{"formula": "hexagonal Gd2O2S", "sg": "P-3m1, #164", "case": "at the lattice parameters of Nd2O2S", "xc": "PBEsol", "magnetization M [μ_B/atom]": 2.80}
{"formula": "Ga2AlInO6", "sg": "R3, #146", "case": "under 2 GPa", "xc": "PBE0@PBE", "calculated band gap Eg [eV]": 5.13}
{"formula": "KNaH2S2", "sg": "Pm", "case": "-1% biaxial strain in the (001) plane", "xc": "r²SCAN", "V/N [Å³ per atom]": 20.1}
{"formula": "HfSTe", "sg": "P3m1, #156", "case": "under uniaxial strain of +2% in the [11-20] direction", "xc": "LDA", "DOS within ~0.2 eV of EF [states/eV per atom]": 0.208, "avg. Fermi velocity vF [10⁵ m/s]": 3.761}
{"formula": "LiPt6Pd", "sg": "P4/mmm, #123", "xc": "PBEsol", "formation enthalpy [eV/atom]": -0.21}
{"formula": "L12 Fe3Ga", "case": "under uniaxial strain of +1.5% in the [001] direction", "xc": "WC", "magnetization M [μ_B/atom]": 1.71}
{"formula": "Sc5GaN6", "sg": "C2/m, #12", "xc": "PBEsol", "remark": "doubtful: it includes the strain energy of another functional's geometry", "formation enthalpy [eV/atom]": -1.73}
{"formula": "BaCl2", "sg": "Pnma, #62", "case": "-0.75% equibiaxial strain in (100)", "xc": "MACE-MPA-0 (machine-learned potential)", "E_strained − E_unstrained [meV/atom]": 0.513, "average in-plane stress (σxx + σyy)/2 (tensile > 0) [GPa]": -0.362}
{"formula": "Cs2CuInBr6", "sg": "I4/mmm, #139", "case": "+0.75% equibiaxial strain in (110)", "xc": "PET-OMat-S (machine-learned potential)", "E_strained − E_unstrained [meV/atom]": 0.344, "average in-plane stress (σxx + σyy)/2 (tensile > 0) [GPa]": 0.201}
{"formula": "Hf2N2S", "sg": "P63/mmc", "case": "-4.5% biaxial strain in the (0001) plane", "xc": "PBE", "directionally averaged hole effective mass (harmonic mean) [m₀]": 0.429}
{"formula": "Ca2FeNbO6", "sg": "Amm2", "xc": "PET-OMat-S (machine-learned potential)", "V/N [Å³ per atom]": 12.8}
{"formula": "K2VCrF8", "sg": "P2/c, #13", "xc": "r²SCAN", "largest atomic spin magnetic moment [μ_B]": 2.880}